First-principles data

[HSE06 on r2SCAN geometries] a-HfO₂, initially bare, after adding HBr at 7.5 nm⁻², recoil ejection of HfBr3 from the surface, collective outward-normal kick to HfBr₃, 2 Hf-Br and 1 Hf-O surface bonds, Hf 1.29 Å below the highest atom, 1.19 nm² cell, 0 K (remark: not checked against measurements; a learned potential made the glass): frozen-geometry removal energy E_rem of neutral HfBr₃ = 6.89 eV